Simulation summary

Compound; Space group; System; Theory; Remark; Result
LiHfRhSn; F4̄3m, #216; -; DFT-PBEsol; doubtful; hole effective mass (harmonic mean over directions) 0.639 m_e
GeCu; P6₃/mmc, #194; -; DFT-PBEsol; -; "density of states within about 0.2 eV of the Fermi energy 0.338 states/eV per atom; Drude ħω_p (rms average over x, y and z) 8.600 eV; Drude plasma frequency for light polarized in the basal plane 8.932 eV; c-axis Drude plasma frequency 7.893 eV; direction-averaged ρλ 7.604 10⁻¹⁶ Ω m²; bulk resistivity × MFP, basal plane 7.160 10⁻¹⁶ Ω m²"
TiFe2Pb; Fm-3m; -; PET-OMat-S (machine-learned potential); -; formation energy from the elements 0.1 eV per atom
AgCa₂Br₅; C2/c, #15; -; DFT-r2SCAN; -; "theoretical density 4.369 g/cm^3; average distance from each atom to its closest neighbor 2.866 Å; a 16.48 Å; unit-cell edge length b 7.082 Å; c 7.674 Å; angle β between the conventional lattice vectors a and c 93.99 °"
CsInI₂; R3̄m, #166; -; DFT (LDA); -; lowest optical-branch frequency at the BZ center (negative for an imaginary mode) 47.62 cm-1
Sb2N4SeS3; Cm; -; HSE06+D3(BJ); -; calculated band gap Eg 0.0 eV
FeAlO₄; P2₁/c, #14; at the lattice parameters of RuAlO₄; DFT-r2SCAN; -; lowest optical-branch frequency at the BZ center (negative for an imaginary mode) 77.83 cm-1
Sc₃NiAl₅; P6̄2m, #189; at the lattice parameters of La₃NiAl₅; DFT-r2SCAN; -; "phonon-induced electrical resistivity parallel to the basal plane at 300 K 43.20 μΩ·cm; 300 K lattice-scattering resistivity along c 72.30 μΩ·cm; electron-phonon coupling strength λ 0.307; mean free path of electrons at 300 K 6.210 nm"
Al4Sb3As; P21; -; DFT-r2SCAN; -; "mean As–neighbor distance (4 nearest neighbors) 2.536 Å; mean Sb–neighbor distance (4 nearest neighbors) 2.690 Å"
Y₅AlN₆; Cmmm, #65; at the lattice parameters of Sc₅AlN₆; DFT (LDA); -; calculated band gap Eg 0.0 eV
Ca₂SiGeO₆; Fm3̄m, #225; -; DFT-PBEsol; -; "mean high-frequency relative permittivity 4.061; static refractive index n(0) averaged over directions 2.015; birefringence (ne − no) 0.000"
Ca₂VO₄; I4/mmm, #139; at the lattice parameters of Sr₂VO₄; PBEsol+SOC; -; "density of states within about 0.2 eV of the Fermi energy 0.314 states/eV per atom; largest local magnetic moment (spin contribution) 0.800 μ_B; largest absolute orbital contribution to an atom's magnetic moment 0.025 μ_B"
CsKLi₂ZrTe₄; P2, #3; -; DFT-PBEsol; -; εs 11
Cs3RbTe2; P-4m2; on the lattice of Cs3RbSe2; DFT-r2SCAN; -; "average distance from each atom to its closest neighbor 3.609 Å; mean Te-site bond distance (CN = 8) 3.621 Å"
Au₄SnSb; C2/m, #12; -; PET-OMAD-S (machine-learned potential); -; volume per atom 20 A^3/atom
HfTaCu; P4/mmm; -; DFT (LDA); -; formation energy from the elements 0.1 eV per atom